{"formula": "underdense amorphous InGaZnO4 of density 5.53 g/cm³", "case": "metal atom (of those within 4 Å) whose 1s level changes most at an O vacancy (charge +2)", "xc": "HSE06 on r2SCAN geometries", "remark": "such values missed their lab check; a learned potential made the glass; some sites include a lasting rearrangement of the glass", "greatest absolute value of e²qQ/h (C_Q) for ⁷¹Ga among 10 such sites occupied by gallium [MHz]": 66.7, "standard deviation (1σ) of the magnitude of the ⁷¹Ga quadrupolar coupling constant C_Q over 10 sites where that atom is Ga [MHz]": 18.8}